At the WC level, monoclinic TaAs₂ [C2/m] (+2% biaxial strain in the (001) plane, other dimensions held) shows a calculated electronic band gap of 0.00 eV.
At the evGW0@PBEsol level, Cd5OTe4 [I-4m2] shows a calculated E_g^dir of 1.057 eV.
According to PBEsol, tetragonal LaAu₂Si₂ [P4/nmm] (on the lattice of UAu2Si2) has a calculated electronic band gap of 0.00 eV.
At the PBEsol level, tetragonal ordered Hg₀.₂Mg₀.₈S [I4̄] shows a calculated electronic band gap of 2.33 eV.
According to r2SCAN, Si-III (remark: without LO-TO splitting) has a maximum zone-center phonon frequency (no LO-TO splitting) of 454 cm-1. When Si (Fd-3m) is measured, the highest zone-centre phonon is 520 cm⁻¹ (Raman scattering).
At the SCAN+rVV10 level, monoclinic ordered Hf₀.₂₅Zr₀.₂₅Ti₀.₅SSe [C2/m] (remark: doubtful: the gap is so narrow that the bands may be crossed or inverted) shows a calculated E_g^dir of 0.053 eV.
According to HSE06, orthorhombic KNp₂Se₆ [Immm] has a largest local magnetic moment (spin contribution) of 2.987 Bohr magnetons.
At the G0W0+BSE level, cubic Cs₂AgBiCl₆ shows a binding energy of the first direct exciton of 0.649 eV and a refractive index at 589 nm including excitonic effects of 2.108.
At the HSE12 level, rhombohedral Ge₃Bi₂Te₆ [R3m] (+1.5% uniaxial strain along [11-20], other dimensions held) shows a mean density of states in a window of roughly ±0.4 eV centred on E_F of 0.140 states/eV per atom.
At the HSE06 level, tetragonal BaLuMn₂O₆ [P4/mmm] shows a mean density of states in a window of roughly ±0.2 eV centred on E_F of 0.084 states/eV per atom, a DOS spin polarization near E_F of 100 % and a largest local magnetic moment (spin contribution) of 3.022 Bohr magnetons.
At the PBEsol level, tetragonal ordered BaIn₂.₅Al₁.₅ [P4̄m2] (at 0.5 GPa) shows a volume of 26.3 Å³ per atom.
According to PBEsol, tetragonal Fe₄Co₃ [I4/mmm] (at 12 GPa) has an a-axis lattice constant of 2.751 Å, a lattice parameter c of 19.32 Å, a crystal density of 9.086 g/cm3, a nearest-neighbor distance averaged over all atoms of 2.384 Å, a shortest Co–X distance (X in the first shell) of 2.381 Å and a d_max from Co to its first coordination shell of 2.388 Å.
At the SevenNet-0+D3(BJ) (machine-learned potential) level, trigonal In₄Al₂P₅As [P3m1] shows a B_0 of 70 GPa.
At the PBEsol level, tetragonal Hf₃Mn₃Ru₄Ir₂ [P4/mmm] shows a magnetic moment of 0.95 μB/atom.
At the MACE-MPA-0 (machine-learned potential) level, Ca2SiTe4 [Imma] (Imma order with 62% unlike pairs) shows a Hill-averaged shear modulus G_H of 14.79 GPa, an E_Hill of 38.67 GPa, a maximum phonon frequency at Γ (simulation cell) of 218.3 cm-1, an energy relative to the ordered Cmmm structure of 155.7 meV atom⁻¹, a ν_VRH of 0.307 and a longitudinal wave speed c_L in a polycrystal of 3.353 km/s.
According to PBEsol, cubic Ga₄As₃N [Pm3̄m] has a volume of 16.7 Å³ per atom.
At the PBEsol level, ZrAgGe2 [P4/nmm] (on the lattice of ZrCuGe2) (remark: doubtful) shows a mean density of states in a window of roughly ±0.2 eV centred on E_F of 0.388 states/eV per atom.
At the PBEsol level, trigonal Pb₃ZnSeTe₃ [P3m1] (remark: without LO-TO splitting) shows a maximum zone-center phonon frequency (no LO-TO splitting) of 182 cm-1.
At the r2SCAN level, Mg2Cd3S4Se [I-4m2] shows a c33 of 70.62 GPa, a c44 of 26.85 GPa, a ν_VRH of 0.361, a longitudinal wave speed c_L in a polycrystal of 4.578 km/s, a speed of sound (shear waves, polycrystal) of 2.136 km/s and an elastic Debye temperature θ_D of 244.9 K.
At the SevenNet-l3i5 (machine-learned potential) level, tetragonal CoNi₂Ge [P4/mmm] shows a Hill-averaged shear modulus G_H of 73.63 GPa, an E_Hill of 196.0 GPa, a c11 of 246.1 GPa, a c12 of 166.8 GPa, a c13 of 163.2 GPa and a c33 of 259.6 GPa.
According to SOGGA, Sc3Ti5C8 [R-3m] has a volume of 10.7 Å³ per atom.
According to PBEsol, orthorhombic Hf₂Ir₅Mn [Amm2] has a volume of 15.1 Å³ per atom.
According to r2SCAN+D3(BJ), triclinic C₈H₅ClN₄ [P1̄] (+0.5% biaxial strain in the (001) plane) has a harmonic average of the effective mass of holes over crystal directions of 2.118 m_e, an energy difference ΔE with respect to the unstrained lattice of 0.006 meV atom⁻¹ and an average in-plane stress (tensile positive) of 0.086 GPa.
According to SevenNet-l3i5 (machine-learned potential), rhombohedral ordered SnS₀.₂Te₀.₈ [R3m] (+3% biaxial strain in the (11-20) plane) has an energy difference ΔE with respect to the unstrained lattice of 10.57 meV atom⁻¹ and an average in-plane stress (tensile positive) of 1.638 GPa.
At the PET-OMat-S (machine-learned potential) level, trigonal AuPd₂CuSn₂ [P3m1] shows a volume of 17.6 Å³ per atom.
According to LDA, monoclinic Cs₂BiSbO₄ [C2] has a conduction-band effective mass of 0.90 m_e.
At the LAK level, tetragonal ordered Hf₀.₇₅Zr₀.₂₅Fe [I4/mmm] (I4/mmm order with 50% unlike pairs) shows a mean density of states in a window of roughly ±0.4 eV centred on E_F of 0.239 states/eV per atom.
At the MS-B86bl level, PdCuAsO [P4/nmm] shows a mean density of states in a window of roughly ±0.2 eV centred on E_F of 0.537 states/eV per atom.
At the PBEsol level, tetragonal KFe₂S₂ [I4/mmm] shows a mean density of states in a window of roughly ±0.2 eV centred on E_F of 0.362 states/eV per atom.
At the LDA level, tetragonal MgPd₅Al₄ [P4/mmm] shows a volume of 14.1 Å³ per atom.
At the HSE06 level, orthorhombic Pb₆S₂SeTe₃ [Pmmm] (-0.75% biaxial strain in the (001) plane) shows an a-axis lattice constant of 4.417 Å, a lattice parameter b of 6.276 Å, a lattice parameter c of 13.43 Å, a crystal density of 7.890 g/cm3, a nearest-neighbor distance averaged over all atoms of 3.124 Å and a shortest Pb–X distance (X in the first shell) of 3.100 Å.
At the PET-MAD-S 1.6+D3(BJ) (machine-learned potential) level, Sr2SnCl8 [C2/m] shows a volume of 27.8 Å³ per atom.